First-principles data

amorphous La44Si36Ta13Al7 oxynitride with 5% N by a learned potential → mass per unit volume 5.141 g/cm³, number density 68.63 atoms/nm³, ⟨CN_cation⟩ 5.721
amorphous Al64Si24Hf12 oxide by r2SCAN+rVV10 (remark: a learned potential made the glass) → density (d) 3.900 g/cm³, Young's modulus 133 GPa, ⟨CN_cation⟩ 4.65, bond length averaged over all bonds 1.819 Å, formation energy -3.19 eV per atom
amorphous Ti49Ta23Ge20Nb8 oxide by r2SCAN+rVV10 (remark: a learned potential made the glass) → density (d) 4.898 g/cm³, Young's modulus 91.6 GPa, ⟨CN_cation⟩ 5.18, bond length averaged over all bonds 1.898 Å, formation energy -2.88 eV per atom
amorphous Zr41Si28Hf23Ta8 oxide by r2SCAN+rVV10 (remark: a learned potential made the glass) → density (d) 5.600 g/cm³, Young's modulus 106 GPa, ⟨CN_cation⟩ 5.54, bond length averaged over all bonds 2.003 Å, formation energy -3.40 eV per atom
amorphous 65.5HfO2–21.2Sc2O3–13.3SrO (mol%) by r2SCAN+rVV10 (remark: a learned potential made the glass) → density (d) 7.031 g/cm³, Young's modulus 128 GPa, ⟨CN_cation⟩ 6.16, bond length averaged over all bonds 2.160 Å, formation energy -3.72 eV per atom
amorphous 27Bi2O3–8.1Ta2O5–64.9TeO2 (mol%) by r2SCAN+rVV10 (remark: a learned potential made the glass) → density (d) 7.103 g/cm³, Young's modulus 50.4 GPa, ⟨CN_cation⟩ 4.94, bond length averaged over all bonds 2.154 Å, formation energy -1.50 eV per atom
amorphous 49.1SiO2–33.9SrO–17Y2O3 (mol%) by a learned potential → mass per unit volume 3.909 g/cm³, number density 68.62 atoms/nm³, ⟨CN_cation⟩ 5.636
Fe60B31Y9 metallic glass by r²SCAN (remark: a learned potential made the glass) → density (d) 6.559 g/cm³, average atomic coordination 11.5, bond length averaged over all bonds 2.486 Å, formation energy -0.0540 eV per atom
amorphous 57.5La2O3–42.5HfO2 (mol%) by r2SCAN+rVV10 (remark: a learned potential made the glass) → density (d) 6.958 g/cm³, Young's modulus 91.3 GPa, ⟨CN_cation⟩ 6.44, bond length averaged over all bonds 2.377 Å, formation energy -3.72 eV per atom
a-Si0.62Mg0.17Ba0.11Al0.1O1.215N0.304 by r2SCAN+rVV10 (remark: a learned potential made the glass) → density (d) 3.109 g/cm³, Young's modulus 90.9 GPa, ⟨CN_cation⟩ 4.54, bond length averaged over all bonds 1.965 Å, formation energy -2.64 eV per atom
a-Hf0.55Al0.45O1.226N0.366 by r2SCAN+rVV10 (remark: a learned potential made the glass) → density (d) 7.278 g/cm³, Young's modulus 162 GPa, ⟨CN_cation⟩ 5.33, bond length averaged over all bonds 2.011 Å, formation energy -3.01 eV per atom
a-Zr0.81Hf0.14Si0.05O0.8N0.8 by r2SCAN+rVV10 (remark: a learned potential made the glass) → density (d) 6.156 g/cm³, Young's modulus 156 GPa, ⟨CN_cation⟩ 5.92, bond length averaged over all bonds 2.148 Å, formation energy -2.61 eV per atom
amorphous La85Hf15 oxide by r2SCAN+rVV10 (remark: a learned potential made the glass) → density (d) 6.588 g/cm³, Young's modulus 81.2 GPa, ⟨CN_cation⟩ 6.33, bond length averaged over all bonds 2.404 Å, formation energy -3.69 eV per atom
a-Si0.81Ca0.19O1.408N0.268 by r2SCAN+rVV10 (remark: a learned potential made the glass) → density (d) 2.532 g/cm³, Young's modulus 82.1 GPa, ⟨CN_cation⟩ 4.32, bond length averaged over all bonds 1.841 Å, formation energy -2.70 eV per atom
a-Ge29Sb18Se53 by r2SCAN+rVV10 (remark: a learned potential made the glass) → density (d) 4.875 g/cm³, Young's modulus 22.6 GPa, average atomic coordination 2.80, bond length averaged over all bonds 2.529 Å, formation energy -0.141 eV per atom
amorphous 75.1SiO2–10.5Al2O3–14.4GeO2 (mol%) by r2SCAN+rVV10 (remark: a learned potential made the glass) → density (d) 2.510 g/cm³, Young's modulus 69.4 GPa, ⟨CN_cation⟩ 3.99, bond length averaged over all bonds 1.658 Å, formation energy -2.82 eV per atom